compound, space group, case, theory, remark, result, experiment
AgCu₂Se₂, "Pmma, No. 51", -, r2SCAN+rVV10, -, formation energy -0.13 eV per atom, -
orthorhombic LaFeO₃, "Pnma, No. 62", transition: Néel, "r2SCAN fit to orders, Monte Carlo", -, Néel temperature by the fit to orders 780 K, Néel temperature = 750 K (approximate)
HgZn₂In₄Se₉, "C2, No. 5", -, r2SCAN+rVV10, -, density 5.79 g/cm³; energy above competing phases 11 meV/atom; cohesive energy 3.11 eV/atom, -
Fe₂Re₄O₁₆(S₂)·12H₂O, "P1̄, No. 2", -, r2SCAN+rVV10, -, density 3.24 g/cm³; cohesive energy 4.31 eV/atom, -
AcBiOS₂, "P4/nmm, No. 129", -, vdW-DF3-opt2, -, magnetic moment 0.00 μB per atom, -
Y₃MnO₆, "P2/c, No. 13", -, r2SCAN+U, -, volume 13.1 Å³ per atom, -
NaSrMgBiSe, "P4/nmm, No. 129", -, vdW-DF3-opt2, -, formation energy -1.08 eV per atom, -
Co₆AlGe, "P4/mmm, No. 123", -, r²SCAN, -, magnetic moment 1.15 μB per atom, -
TaV2Al, Fm-3m, -, r²SCAN, -, largest atomic moment 2.08 μB; magnetisation 0.00 T; lead of parallel spins over the best other order -378.6 meV per magnetic atom, -
Ta2VMnFe2Sb3, P3m1, "double counting: fixed, bands: r2scan, kelvin: 600", r2SCAN+DMFT at 600 K with a fixed double counting, -, "magnetic ions' share of the states at the poorer edge of the gap by DMFT, taken as 0 if there is no gap or a wide band sets it 0.00 %", -
LiHgO (101), "I4/mmm, No. 139", -, r²SCAN, -, surface energy 0.28 J/m², -
Li₃BaHoO₄, "Pnma, No. 62", -, r²SCAN, -, formation energy -2.69 eV per atom, -
NaCr₂OF₅ (011), "Pmc2₁, No. 26", -, r2SCAN+U, may be polar, surface energy 0.89 J/m², -
Mn₃IrSi (100), "P2₁3, No. 198", -, r²SCAN, -, work function 4.09 eV, -
perovskite CaCrO₃, -, -, r²SCAN, -, bulk modulus 196 GPa, "bulk modulus = 189 GPa (perovskite, 298 K, high-pressure x-ray diffraction)"
K₆MgSi₈, "I4̄2m, No. 121", -, r²SCAN, -, volume 32.0 Å³ per atom, -
IrSiO4, Cmcm, -, r²SCAN, -, largest atomic moment 0.39 μB; magnetisation 0.00 T; lead of parallel spins over the best other order -5 meV per magnetic atom, -
Na2NiCoO4, C2/c, (101) surface, r²SCAN, -, surface energy 0.82 J/m², -
LiAg₂VO₄, "C222₁, No. 20", -, r²SCAN, -, formation energy -1.67 eV per atom, -
AlVO₃, "C2/c, No. 15", -, r2SCAN+U, -, largest atomic moment 1.55 μB; magnetisation 0.00 T; lead of parallel spins over the best other order -30 meV per magnetic atom, -
Zn₃AuInO₅ (101̄2), "P3m1, No. 156", -, r²SCAN, -, surface energy 1.25 J/m², -
ordered Cs₀.₅Li₀.₅Ge, "Fd3̄m, No. 227", start: HSE06, GW (G0W0@HSE06), -, calculated band gap 1.49 eV, -
LiNiO2, C2/c, -, r2SCAN+U, not an altermagnet, spin polarisation of a current along its best direction 0.00 %; largest altermagnetic splitting 0.00 eV; mean altermagnetic splitting 0.000 eV, -
Be₃NiO₅, "Cmc2₁, No. 36", -, r²SCAN, -, density 4.08 g/cm³; energy above competing phases 168 meV/atom; cohesive energy 5.48 eV/atom; states at Fermi level 0.12 per eV per atom, -
Sr₃BiMnFeTa₂O₁₂, "Cc, No. 9", -, r²SCAN, -, magnetic moment 0.00 μB per atom, -
Nb₃Cr₂In, "P4₂/mmc, No. 131", -, r²SCAN, -, volume 17.4 Å³ per atom, -
Ti₄MoNi₃ (401), "Cmcm, No. 63", -, GGA-PBEsol, -, surface energy 2.12 J/m², -
Ba₂Si(BF₄)₂F₆, "R3, No. 146", -, "G0W0@r2SCAN, before the exciton", -, "calculated band gap by G0W0, before the exciton 12.67 eV", -
Y₅RuRh₄H₃₀, "C2/m, No. 12", -, r²SCAN, the magnetic order is undecided, magnetic moment 0.02 μB per atom, -
K4BN2Cl, P-1, -, r²SCAN, -, density 2.07 g/cm³; energy above competing phases 50 meV/atom; cohesive energy 3.49 eV/atom, -
Nd₂Pd₃Sb₄, "P4/nmm, No. 129", -, r2SCAN+rVV10, -, volume 23.2 Å³ per atom, -
Co₂Sc₂Se₅, "P3m1, No. 156", -, r2SCAN+rVV10, -, volume 22.5 Å³ per atom, -